Calculated properties

V5W3Pd4 (I4mm) (I4mm order with 33% unlike pairs) was studied in GGA-PBEsol, where its formation energy equals -0.08 eV per atom.

triclinic ZnSnGePAs (P1) was studied in SOGGA, where its formation energy equals -0.03 eV per atom.

Within HSE, monoclinic K2PbZn2S4 (C2/m) is found to have a formation energy of -0.96 eV per atom.

rhombohedral ordered InP0.2As0.8 (R-3m) was studied in HSE (remark: doubtful: it includes the strain energy of another functional's geometry), where its formation energy equals -0.07 eV per atom.

Within HSE, cubic perovskite SrSiO3 is found to have a formation energy of -2.86 eV per atom. Measurements on SrSiO3 (C2/c) find a formation enthalpy of -1601 kJ/mol (298 K).

Within MACE-MPA-0 (machine-learned potential), tetragonal ordered NiPdGe0.5Si0.5 (P4/mmm) is found to have a formation energy of -0.40 eV per atom.

Within LDA, Al4B2As5Sb (P3m1) is found to have a formation energy of -0.03 eV per atom.

Within LDA, orthorhombic ZnSnAs2 (Amm2) (remark: doubtful: it includes the strain energy of another functional's geometry) is found to have a formation energy of -0.04 eV per atom. As measured, ZnSnAs2 (I-42d) has a formation enthalpy of -58.6 kJ/mol.

Within r2SCAN+rVV10, triclinic PdAs2F12 (P-1) is found to have a formation energy of -2.08 eV per atom.

tetragonal Ba2Ni4Zn3Ga (P-4m2) was studied in GGA-PBEsol, where its formation energy equals -0.12 eV per atom.

Within GGA-PBEsol, cubic Pb2SnTiO6 (Fm-3m) is found to have a formation energy of -1.90 eV per atom.

Within rVV10, trigonal TaWZr2S8 (P3m1) is found to have a formation energy of -1.20 eV per atom.

Within MS-PBEl, triclinic C7H6N4Se (P-1) (remark: doubtful: it includes the strain energy of another functional's geometry) is found to have a formation energy of 0.15 eV per atom.

Ta3TiC4 (Pm-3m) was studied in RPA@r2SCAN, where its formation energy equals -0.81 eV per atom.

Within AM05, tetragonal Ag2CdGeS4 (I-42m) is found to have a formation energy of -0.29 eV per atom.

Zn2Sn2P3Sb (C2) was studied in MACE-MPA-0 (machine-learned potential), where its formation energy equals -0.14 eV per atom.